Computed values

With r2SCAN, we obtain for Bi<sub>2</sub>CuLiSe<sub>4</sub> in P2/m a mean distance from the Cu site to its 6 nearest neighbours of 2.727 Å. With r2SCAN, we obtain for Zn<sub>2</sub>SnCuO<sub>4</sub> in P2/m a mean distance from the Cu site to its 6 nearest neighbours of 2.730 Å.